Simulation summary

Si(111) capped by a monolayer of H, one on each topmost Si, etch step (*Si)3SiCl + HCl(g) → (*Si)2SiCl2 + *SiH (HCl breaking the Si-Si back bond), 1.15 nm^2 surface supercell / transition-state theory on HSE06-D3(BJ)//r2SCAN+rVV10 (remark: r2SCAN+rVV10 missed its lab check on barriers; a higher saddle may lie on the way; a lower path may exist; other bonds change too) / log10 of the gas-surface reaction rate per open site in s⁻¹ at 1 Torr and 25 °C, gas phase as the initial state: -29.2 / log10 of the gas-surface reaction rate per open site in s⁻¹ at 1 Torr and 250 °C, gas phase as the initial state: -15.4 / log10 of the gas-surface reaction rate per open site in s⁻¹ at 1 Torr and 600 °C, gas phase as the initial state: -7.9 / log10 of the rate coefficient in s⁻¹ for crossing the activation barrier from the adsorbed state, 25 °C: -23.3 / log10 of the rate coefficient in s⁻¹ for crossing the activation barrier from the adsorbed state, 250 °C: -8.3
noncrystalline SiO2 surface with 4.1 OH per 100 Å², etch step (*O)SiF3 + SF4(g) → *OSF3 + SiF4(g) (SF4 breaking the last Si-O back bond; once the site has reacted with 2 HF), initial coordination shell of the reacting Si: 3 F at 1.56, 1.57 and 1.57 Å plus 1 O at 1.60 Å, scissile bond 1.60 Å, supercell area 1.45 nm² / transition-state theory on r2SCAN+rVV10 (remark: this method missed its lab check on barriers; one patch of a glass that a learned potential made; one site of one small amorphous model; the products lie above the transition state; the surface is metastable, as it has a lower form) / log10 of the elementary-step rate per free surface site in s⁻¹ from the gas at p = 1 Torr and T = 25 °C: -1.1 / log10 of the elementary-step rate per free surface site in s⁻¹ from the gas at p = 1 Torr and T = 250 °C: -0.6 / log10 of the elementary-step rate per free surface site in s⁻¹ from the gas at p = 1 Torr and T = 600 °C: -0.1 / log₁₀[k(25 °C)/s⁻¹] for reaction from the adsorbed complex: 2.5 / log₁₀[k(250 °C)/s⁻¹] for reaction from the adsorbed complex: 6.2 / log₁₀[k(600 °C)/s⁻¹] for reaction from the adsorbed complex: 8.1